Simulation summary

CsPr(SO4)2 (Pnna)
functional: r2SCAN
G: 17.0 GPa
Young's modulus: 43.1 GPa
transverse contraction ratio: 0.27
ρ_calc: 4.13 g/cm³
bulk modulus B: 28.6 GPa
universal anisotropy factor A_U: 0.98
observed: density = 4.236 g/cm³ (orthorhombic, single crystal, X-ray density)

CrVAsO₆ (P4₂nm)
functional: r2SCAN+U
G: 138 GPa
Young's modulus: 348 GPa
transverse contraction ratio: 0.27
ρ_calc: 5.28 g/cm³
bulk modulus B: 248 GPa
universal anisotropy factor A_U: 1.0

Mn₃Fe₂V(PO₄)₆ (P1)
functional: r2SCAN+U
G: 55.2 GPa
Young's modulus: 146 GPa
transverse contraction ratio: 0.32
ρ_calc: 3.47 g/cm³
bulk modulus B: 134 GPa
universal anisotropy factor A_U: 0.24

LaAu₂Zn₃ (P6/mmm)
functional: r2SCAN
G: 37.3 GPa
Young's modulus: 99.4 GPa
transverse contraction ratio: 0.33
ρ_calc: 10.5 g/cm³
bulk modulus B: 99.3 GPa
universal anisotropy factor A_U: 0.02

Cr₂XeF₁₀ (P-1)
functional: r2SCAN+U+rVV10
G: 12.3 GPa
Young's modulus: 31.3 GPa
transverse contraction ratio: 0.27
ρ_calc: 3.75 g/cm³
bulk modulus B: 21.1 GPa
universal anisotropy factor A_U: 0.94

GdRhIn (P-62m)
functional: r2SCAN
G: 31.6 GPa
Young's modulus: 86.2 GPa
transverse contraction ratio: 0.36
ρ_calc: 9.67 g/cm³
bulk modulus B: 104 GPa
universal anisotropy factor A_U: 0.41

Sc₂Te₅O₁₃ (P-1)
functional: r2SCAN+rVV10
G: 38.8 GPa
Young's modulus: 94.2 GPa
transverse contraction ratio: 0.21
ρ_calc: 5.56 g/cm³
bulk modulus B: 52.9 GPa
universal anisotropy factor A_U: 0.87

Fe4PdAl5 (P4/mmm)
functional: r2SCAN
G: 83.8 GPa
Young's modulus: 205 GPa
transverse contraction ratio: 0.22
ρ_calc: 6.08 g/cm³
bulk modulus B: 122 GPa
universal anisotropy factor A_U: 1.1